Calculated properties

ScIn2AuO6 [P-1, no. 2] | DFT-r2SCAN | average electronic part of the relative permittivity 5.363 | direction-averaged n(0) 2.316
K2NiF4-type Ba2ZrO4, ε_biax = -1.5% in the (001) plane | EV93 | average electronic part of the relative permittivity 4.364 | direction-averaged n(0) 2.089 | optical birefringence (extraordinary minus ordinary) 0.020
Sb2O5 [Fdd2, no. 43], ε_biax = +2% in the (001) plane | DFT-PBEsol (remark: doubtful) | average electronic part of the relative permittivity 4.858 | direction-averaged n(0) 2.204; vs experiment: unstrained Sb2O5 (phase not stated): refractive index = 2 (mean index)
Cd3PbSe4 [R3m, no. 160] | DFT-PBEsol (remark: doubtful) | average electronic part of the relative permittivity 7.991 | direction-averaged n(0) 2.827
CaMg5N4 [C2, no. 5] | r2SCAN+D4 | average electronic part of the relative permittivity 5.637 | direction-averaged n(0) 2.374
InAl2Ga3N6 [P1, no. 1] | r2SCAN+D3(BJ) | average electronic part of the relative permittivity 5.191 | direction-averaged n(0) 2.278
K4SiCN4 [C2/m, no. 12] | DFT-r2SCAN | average electronic part of the relative permittivity 2.872 | direction-averaged n(0) 1.695
Cs2NaAlBr5F [I4mm, no. 107] | r2SCAN+D3(BJ) | average electronic part of the relative permittivity 2.991 | direction-averaged n(0) 1.730 | optical birefringence (extraordinary minus ordinary) -0.038
K2AgAs [Cmcm, no. 63] | DFT-r2SCAN | average electronic part of the relative permittivity 6.203 | direction-averaged n(0) 2.490
θ-Al2O3, ε_biax = +1% in the (001) plane | r2SCAN+D4 | average electronic part of the relative permittivity 2.978 | direction-averaged n(0) 1.726; vs experiment: unstrained Al2O3 (corundum, R-3c): refractive index = 1.76 (average value); unstrained Al2O3 (phase not stated): electronic permittivity = 3.1 (from n squared)
Cs2Cd2OSe2 [C2/m] | DFT-PBEsol | average electronic part of the relative permittivity 5.219 | direction-averaged n(0) 2.285
BaSnN2 [I-42d] | PBEsol+D3(BJ)-ATM | average electronic part of the relative permittivity 7.025 | direction-averaged n(0) 2.650
HgBe4S5 [I-4m2, no. 119], ε_[110] = -2%, uniaxial | r2SCAN+D4 | average electronic part of the relative permittivity 5.686 | direction-averaged n(0) 2.385
BaZrSiO5 [C2/c, no. 15] | DFT-PBEsol | average electronic part of the relative permittivity 3.857 | direction-averaged n(0) 1.964
Fr2CuAgS3O [Cm, no. 8] | DFT-PBEsol (remark: doubtful) | average electronic part of the relative permittivity 5.402 | direction-averaged n(0) 2.324
chalcopyrite AgAlSe2 | DFT-PBEsol (remark: doubtful) | average electronic part of the relative permittivity 7.386 | direction-averaged n(0) 2.718; vs experiment: refractive index = 2.47 (chalcopyrite)
PbHg2ZnTe3S [Pmm2, no. 25] | DFT-PBEsol (remark: doubtful) | average electronic part of the relative permittivity 10.95 | direction-averaged n(0) 3.309
Rb4HI3 [Pm-3m, no. 221] | DFT-PBEsol | average electronic part of the relative permittivity 2.858 | direction-averaged n(0) 1.691 | optical birefringence (extraordinary minus ordinary) 0.000
Sn3SiO8 [P3] | DFT-PBEsol | average electronic part of the relative permittivity 2.735 | direction-averaged n(0) 1.654 | optical birefringence (extraordinary minus ordinary) -0.004
Cs2MgI2Br2 [I4/mmm] | DFT-PBEsol | average electronic part of the relative permittivity 3.384 | direction-averaged n(0) 1.840 | optical birefringence (extraordinary minus ordinary) 0.004
Li3PO4 [I-42m] | r2SCAN+D3(BJ) | average electronic part of the relative permittivity 2.457 | direction-averaged n(0) 1.567 | optical birefringence (extraordinary minus ordinary) 0.006; vs experiment: Li3PO4 (lithiophosphate, Pmn21): refractive index = 1.567 (at 589 nm, greatest principal value)
LaSeF [P-6m2] | DFT-PBEsol (remark: doubtful) | average electronic part of the relative permittivity 6.653 | direction-averaged n(0) 2.579
Ba2CaB2Te2Se4 [P-1] | DFT-PBEsol | average electronic part of the relative permittivity 6.511 | direction-averaged n(0) 2.552
K2Rb2SeSO6 [P3m1, no. 156] | DFT-PBEsol | average electronic part of the relative permittivity 2.601 | direction-averaged n(0) 1.613 | optical birefringence (extraordinary minus ordinary) -0.040
Cd3AsClI2 [Pm, no. 6] | DFT-PBEsol (remark: doubtful) | average electronic part of the relative permittivity 5.836 | direction-averaged n(0) 2.416
Ag2CuGaF6 [C2/m] | DFT-PBEsol (remark: doubtful) | average electronic part of the relative permittivity 4.000 | direction-averaged n(0) 2.000
K3RbGe2As4 [Cm], -2% uniaxial strain along [100] | DFT-PBEsol (remark: doubtful) | average electronic part of the relative permittivity 7.222 | direction-averaged n(0) 2.687
Ca2H3Br [P-3m1, no. 164] | DFT-r2SCAN | average electronic part of the relative permittivity 4.376 | direction-averaged n(0) 2.092 | optical birefringence (extraordinary minus ordinary) -0.126
Sr2HfS4 [Pbam, no. 55], ε_[010] = +0.5%, uniaxial | r2SCAN+D3(BJ) | average electronic part of the relative permittivity 5.378 | direction-averaged n(0) 2.319
YLuO3 [Pnma], +4.5% biaxial strain in the (001) plane, other dimensions held | r2SCAN+D3(BJ)-ATM | average electronic part of the relative permittivity 4.085 | direction-averaged n(0) 2.021
Mg4HgZnO6 [P-3m1, no. 164] | DFT-PBEsol (remark: doubtful) | average electronic part of the relative permittivity 4.631 | direction-averaged n(0) 2.152
Cs2MgCdBr6 [Fm-3m, no. 225] | DFT-PBEsol | average electronic part of the relative permittivity 3.836 | direction-averaged n(0) 1.958 | optical birefringence (extraordinary minus ordinary) 0.000